yttrium scandium antimonide (YScSb2) in P-3m1, (11-20)-oriented surface, 12.6-Å-thick slab / HSEsol / computed energy gap: 0.00 eV
As2 In7 P2 Sb3 in I-4m2, neutral V(As) center, supercell size: 28 atoms / HSE06 / computed highest occupied to lowest unoccupied eigenvalue gap: 0.000 eV
magnesium aluminium oxide in Cmcm, Ti(Mg) center, 1/6 substitution / HSE06 / substitution energy E_sub: 1.38 eV
double perovskite Cs2NaSbCl6 in Fm-3m, neutral O interstitial, 30-atom cell / HSE06 / computed widest DOS gap near the Fermi level E_F: 3.679 eV / computed highest occupied to lowest unoccupied eigenvalue gap: 3.679 eV
chromium manganese zinc fluoride (Cr2MnZnF8) in C2/m, (100)-oriented surface, 10.2-Å-thick slab / r2SCAN (remark: not the ground state) / surface formation energy: 0.68 J m⁻²
CoB2O4 in C2/c / HSE06 (remark: not the ground state) / computed highest occupied to lowest unoccupied eigenvalue gap: 3.214 eV / maximum local spin moment: 2.699 μB
hafnium molybdenum silicide (HfMoSi) in P-62m, (10-10)-oriented surface, 12.1-Å-thick slab / r²SCAN+SOC / work function Φ: 4.11 eV
cadmium zinc sulfide (Cd2ZnS3) in P6_3mc, (10-10)-oriented surface, 6.9-Å-thick slab / HSE12 / E_vac − E_CBM: 3.63 eV
Pd5O8 in F-43m / PBEsol / mass per unit volume: 6.687 g/cm3 / average nearest-neighbor distance: 2.039 Å / length of lattice vector a: 8.687 Å / average bond length from Pd to its 4 closest atoms: 2.046 Å
potassium rhodium fluoride (KRhF6), (11-20)-oriented slab, approx. thickness 8 Å, Cl instead of the outermost F / PBEsol (remark: doubtful: a missing or small moment may come from starting with too little spin, or none) / computed energy gap: 0.19 eV
Al4 As2 B3 Ga3 P8 in Cm / r2SCAN / average bond length from Ga to its 4 closest atoms: 2.364 Å / average bond length from B to its 4 closest atoms: 2.104 Å
Ag-Sn compound Ag2Sn in P-62m, Cd(Ag) center (13-fold site), 1/18 substitution / SevenNet-l3i5 (machine-learned potential) / substitution energy E_sub: 0.10 eV
Ag2 S6 Se1 V3 in P-62m / PBEsol / formation energy: -0.81 eV/atom
RuNiAl12 in Amm2, neutral H interstitial, 28-atom cell / PBEsol / electronic DOS in a window of about ±0.4 eV centered on the Fermi energy: 0.393 states/eV per atom
Y-Co-Pd compound Y4CoPd in C2/c, (010)-oriented surface, 13.1-Å-thick slab / HSE06 / work function Φ: 3.00 eV
Cu-Al compound Cu8Al3 in C2/m, (100)-oriented surface, 4.0-Å-thick slab / r2SCAN (remark: doubtful) / electronic DOS in a window of about ±0.2 eV centered on the Fermi energy: 0.404 states/eV per atom